DFT results

GaN (P63mc) with Pb on 6.25% of the Ga sites (2.7×10²¹ cm⁻³), periodic array of neutral dopants, at the undoped r2SCAN lattice, no spin-orbit coupling | LAK on r2SCAN geometries (remark: not checked against measurements; its carriers are neither clearly free nor bound) | magnetic moment per dopant 0.89 μB | magnetic moment on Pb 0.21 μB | magnetic moment on Pb's neighbors 0.57 μB
3C polytype of SiC (F-43m) with thallium substituting for 3.12% of the silicon at a dopant density of 1.5×10²¹ cm⁻³, periodic array of neutral dopants, at the undoped r2SCAN lattice, no spin-orbit coupling | TASK on r2SCAN geometries (remark: not checked against measurements; its carriers are neither clearly free nor bound) | magnetic moment per dopant 0.96 μB | magnetic moment on Tl 0.07 μB | magnetic moment on Tl's neighbors 0.28 μB
rutile GeO2 (P42/mnm) with W on 2.08% of the Ge sites (7.5×10²⁰ cm⁻³), periodic array of neutral dopants, at the undoped r2SCAN lattice, site symmetry mmm, no spin-orbit coupling | DFT (r2SCAN) (remark: not checked against measurements; another form is close in energy, and other methods may prefer it; dopant states pin the Fermi level, so the carrier count is an estimate) | magnetic moment per dopant 1.93 μB | magnetic moment on W 1.45 μB | magnetic moment on W's neighbors 0.04 μB
α-Ga2O3 (R-3c) containing 1.3×10²¹ cm⁻³ substitutional Nb on Ga sites (3.12% site fraction), periodic array of neutral dopants, at the undoped r2SCAN lattice, no spin-orbit coupling | HSE06 on r2SCAN geometries (remark: not checked against measurements) | magnetic moment per dopant 2 μB | magnetic moment on Nb 1.52 μB | magnetic moment on Nb's neighbors 0.04 μB
2H-MoS2 (P63/mmc) with Cl on 1% of the S sites (3.7×10²⁰ cm⁻³), bulk layered crystal, periodic array of neutral dopants, at the undoped r2SCAN+rVV10 lattice, site symmetry m, no spin-orbit coupling | TASK on r2SCAN+rVV10 geometries (remark: not checked against measurements; another form is close in energy, and other methods may prefer it) | magnetic moment per dopant 1 μB | magnetic moment on Cl 0.07 μB | magnetic moment on Cl's neighbors 0.95 μB
thallium-doped 4H-SiC (P6_3mc) with [Tl_C] = 7.6×10²⁰ cm⁻³ (1.56% of that sublattice), periodic array of neutral dopants, site beside 4 Si (hexagonal), at the undoped r2SCAN lattice, site symmetry 3m, no spin-orbit coupling | TASK on r2SCAN geometries (remark: not checked against measurements; another form is close in energy, and other methods may prefer it) | magnetic moment per dopant 1 μB | magnetic moment on Tl 0.22 μB | magnetic moment on Tl's neighbors 0.19 μB